## AgAuBaGeSn in C2, No. 5
HSE06 results
density of states within about 0.2 eV of the Fermi level: 0.302 states/eV per atom

## ZrTiPt2Si2 in P-4m2
MS1 results
energy of formation: -1.01 eV/atom

## Al5As2Ga2Sb5 in R3m, No. 160, uniaxially strained by +2.4% along [0001], zero transverse strain
r2SCAN results
lowest optical phonon at the zone centre (negative if imaginary): 30.98 cm⁻¹

## Ba3InO in Pm-3m, No. 221
SCAN results
volume: 33.0 Å³/atom

## B2 YZn
PET-OMAD-S (machine-learned potential) results
bulk modulus: 59 GPa
experiment: bulk modulus 62 GPa

## FeIrNi in I4mm, No. 107
PBEsol results
net moment: 0.90 μB/atom

## H2NNa in P-421m, No. 113, -0.5% isotropic strain within the (001) plane
HSE06+D3 results
computed band gap: 4.07 eV

## wurtzite CdS in P63mc, +2% uniaxial strain along [0001]
LDA results
energy relative to the unstrained cell: 2.183 meV/atom
uniaxial stress, positive in tension: 1.462 GPa

## TaMo5 in P-3m1
EAM (force field) results
shear modulus (Hill average): 114.1 GPa
Young's modulus (Hill average): 298.4 GPa
elastic constant C11: 408.1 GPa
elastic constant C12: 181.4 GPa
elastic constant C13: 184.7 GPa
elastic constant C33: 406.0 GPa

## Co2Si3W in P-4m2, No. 115
MVS results
computed band gap: 0.60 eV

## Au2RhSc in P4/mmm, No. 123, [110] axis strained uniaxially by -3%
PBEsol results
lowest optical phonon at the zone centre (negative if imaginary): 96.26 cm⁻¹

## PdRuTi4 in P4/mmm, No. 123, -1% isotropic strain within the (001) plane
HISS results
volume: 15.2 Å³/atom